Calculations on the (010) δ-manganese orthogermanate surface (4.6 Å slab) with DFT-HSE06 (remark: not the ground state) yield an IP of 4.73 eV. Calculations on the (010) B3PAsSb surface in Cm, #8 (5.1 Å slab) with HISS+SOC yield a theoretical minimum direct energy gap of 0.558 eV. Calculations on the (010) surface of NiCu5Al6 in Cmmm (12.3 Å film) with r²SCAN+rVV10 yield an E_surf of 1.16 J/m2. Calculations on a neutral zirconium antisite on the titanium site (site 2 of 2) in Hf3Zr3Ti2N8 in Cm, #8 (48-atom cell, chemical potentials of the pure elements) with r²SCAN+D3(BJ)-ATM yield a formation energy of -0.15 eV. With DFT-PBEsol, we obtain for substitutional lead on the indium site (next to 4 Ga and 8 In) in In6GaBi in P4/mmm, #123 (1 of 24 replaced) (remark: doubtful) a substitution energy of 0.20 eV. With DFT-PBEsol, we obtain for TaRuRhGe in I-4m2, #119 an incompressibility of 257 GPa. With HISS, we obtain for a sheet of TaW4S8Se2 in Cm (1 layer) a theoretical bandgap of 0.00 eV. Calculations on a neutral missing lanthanum atom (site 3 of 5) in La14YAl in P4/mmm, #123 (32-atom cell, chemical potentials of the pure elements) with DFT-r2SCAN yield a formation energy of 1.40 eV. Calculations on the (010) NiBi3 surface in Pnma, #62 (10.2 Å slab) with DFT (LDA) yield a near-Fermi-level density of states (DOS, window half-width ≈ 0.2 eV) of 0.382 states/eV per atom. With DFT-r2SCAN, we obtain for the (001) silver sulphite surface in P2_1/c, #14 (14.1 Å slab) an E_surf of 0.38 J/m2. Calculations on Zr4CoPt in P4/mcc, #124 with DFT (LDA) yield a near-Fermi-level density of states (DOS, window half-width ≈ 0.4 eV) of 1.193 states/eV per atom. With DFT-r2SCAN, we obtain for the (11-20) surface of Y3AsS2 in P-3m1 (9.8 Å film) an E_surf of 1.25 J/m2. With PET-OMat-S+D3(BJ) (machine-learned potential), we obtain for rubidium calcium hydride in Pm-3m, #221 an incompressibility of 26 GPa. With AM05, we obtain for ScAgF4 in P2_1/c, #14 a theoretical bandgap of 2.36 eV. With DFT-HSE06, we obtain for the (001) Mg4Co surface in C2/c, #15 (7.8 Å slab) a near-Fermi-level density of states (DOS, window half-width ≈ 0.2 eV) of 0.353 states/eV per atom, a spin polarization near the Fermi level of 2.49 % and a highest spin moment of any atom of 1.709 μ_B. With HSE06+D3(BJ), we obtain for substitutional antimony on the selenium site (site 1 of 4) in TaW3S4Se4 in Cm, #8 (dopant: Sb, 12.5%) a near-Fermi-level density of states (DOS, window half-width ≈ 0.4 eV) of 0.186 states/eV per atom. Calculations on the (0001) surface of Co4Ni3 in P63/m (4.0 Å film) with HSEsol yield a net magnetization of 1.57 Bohr magnetons per atom. Calculations on Mo2Re2S5Te2Se in Pm with r²SCAN+D3(BJ) yield a volume of 19.8 Å3/atom. With DFT-r2SCAN, we obtain for a neutral missing palladium atom (next to 5 Ga, 2 Ge and 6 Pd) in Pd4Ga3Ge in R3, #146 (32-atom cell, chemical potentials of the pure elements) a formation energy of 1.47 eV. With DFT (LDA), we obtain for the (110) MgRuIrGe surface in F-43m, #216 (6.4 Å slab) a near-Fermi-level density of states (DOS, window half-width ≈ 0.2 eV) of 0.882 states/eV per atom. Calculations on Rh5Co8Ni3 in P3m1 with DFT-PBEsol yield a formation enthalpy of 0.07 eV per atom. With DFT-HSE06, we obtain for Ti4Al in Imma, #74 a theoretical bandgap of 0.00 eV. With r²SCAN+SOC, we obtain for substitutional lanthanum on the yttrium site (8-fold site) in Mn5Si3-type Y5Si3 (1 of 20 replaced) a near-Fermi-level density of states (DOS, window half-width ≈ 0.4 eV) of 0.570 states/eV per atom. Calculations on BaCa2PSb in P4mm, #99 with PBE0-1/3 yield a volume of 38.1 Å3/atom.